Calculated properties

SnGe4Si7 (P3m1) (+3% biaxial strain in the (0001) plane, other dimensions held) was studied in B1WC, where its computed direct band gap equals 0.603 eV.
RbV2S2O (P4/mmm) was studied in r²SCAN, where its bulk modulus B_0 equals 60 GPa.
Mg4SrGe3 (P4/mmm, no. 123) was studied in MACE-MPA-0 (machine-learned potential), where its bulk modulus B_0 equals 47 GPa.
Ru8Cr (I4/mmm, no. 139) was studied in HSE03, where its density of states N(E) averaged over approximately E_F ± 0.2 eV equals 0.910 states/eV per atom.
Within HSE03, BaLi4Sb2 (R-3m) is found to have a computed band gap E_g of 0.9 eV.
ZnNb4C2As (P-6m2, no. 187) (-1.5% equibiaxial strain in (0001)) was studied in PBEsol, where its cell volume per atom equals 14 Å3/atom.
Within r²SCAN, Al5Ga3P7As (R3m, no. 160) (+0.75% equibiaxial strain in (0001)) is found to have an orientationally averaged effective hole mass (harmonic average) of 0.343 m_e, an energy difference ΔE with respect to the unstrained lattice of 1.363 meV per atom and a half-trace of the in-plane stress tensor (compression negative) of 1.462 GPa.
In3Cu2Ag4Au3 (P3m1, no. 156) was studied in PBEsol, where its heat of formation equals 0.1 eV/atom.
titanite-type CaGe2O5 (C2/c) (-2.4% biaxial strain in the (100) plane) was studied in rigid-ion Morse (force field), where its energy difference ΔE with respect to the unstrained lattice equals 14.63 meV per atom and its half-trace of the in-plane stress tensor (compression negative) equals -8.608 GPa.
D022 TaPd3 (I4/mmm) (+1% biaxial strain in the (110) plane) was studied in r²SCAN, where its strain perpendicular to the (110) plane equals -0.750 %.
Within SCAN, AlZr4Mg3 (P4/mmm, no. 123) (remark: doubtful: it includes the strain energy of another functional's geometry) is found to have a heat of formation of 0.0 eV/atom.
Within rVV10, C6H14Cl4CoP2 (P21/c, no. 14) is found to have a cell volume per atom of 11 Å3/atom.
Within PET-OMAD-S (machine-learned potential), ZnCaSb2 (I4/mmm, no. 139) (remark: without LO-TO splitting) is found to have a highest Γ-point phonon frequency of 196 cm^-1.
HfZrIr2Co2Cd2 (P-4m2) was studied in PBEsol+DMFT, where its largest screened d-shell local moment in the paramagnetic phase equals 0.268 μ_B, its maximum equal-time d-shell moment equals 1.454 μ_B and its m*/m_band equals 1.467.
C36H22Br3N10 (P-1) was studied in r2SCAN+D3(BJ), where its largest atomic spin magnetic moment equals 0.086 μ_B.
Hf2Ti2NbN5 (R-3m) was studied in r²SCAN, where its unit-cell parameter a equals 3.116 Å, its lattice parameter c equals 37.96 Å, its crystal density equals 9.608 g/cm^3 and its nearest-neighbor distance averaged over all atoms equals 2.184 Å.